DFT results

According to r2SCAN meta-GGA, orthorhombic La₂IrCuGe₄ in Amm2, No. 38 has a main component Vzz of the EFG tensor at Cu of -0.43 ×10²¹ V/m², a copper electric field gradient (EFG) asymmetry parameter of 0.60, a magnitude of e²qQ/h at the Cu site of 2.31 MHz and a highest nuclear quadrupole resonance frequency of copper of 1.22 MHz.